First-principles data

Ba₂ZnZrS₅ (space group Cmc2₁) was studied in r2SCAN meta-GGA, where its mean atomic volume equals 25 A^3/atom.

Within r2SCAN meta-GGA, Mn₂Pd₂B (space group Cmmm) is found to have a ΔEf of -0.2 eV/atom.

Within r2SCAN+U, Cs₂NiFeO₄ (space group P2₁) is found to have a magnetic moment of 0.0 μB/atom.

Within r2SCAN meta-GGA, the (1 5 1) surface of MnFeB (space group Cmcm) is found to have a surface energy γ of 2.6 J/m².

Within r2SCAN meta-GGA, Mn7Ir (space group Fm-3m) is found to have a maximum on-site magnetic moment of 3.84 μ_B, a magnetic polarization J of 1.04 T, a Fermi-level spin polarization magnitude of 77 % and a ferromagnetic stabilization energy relative to the lowest competing magnetic order of -277 meV per magnetic atom.

Sr₃NiO₅ (space group I4/mmm) was studied in r2SCAN+U, where its maximum on-site magnetic moment equals 1.36 μ_B, its magnetic polarization J equals 0.00 T and its ferromagnetic stabilization energy relative to the lowest competing magnetic order equals -2 meV per magnetic atom.

Within r2SCAN meta-GGA, Cu₄ZnO₃ (space group P1) is found to have a ΔEf of -0.7 eV/atom.

CsRb₃Au₄ (space group Pmm2) was studied in r2SCAN meta-GGA, where its ρ_calc equals 6.59 g/cc, its formation energy ΔEcp relative to the most competing phases equals 3 meV/atom and its cohesive energy Ec equals 2.40 eV/atom.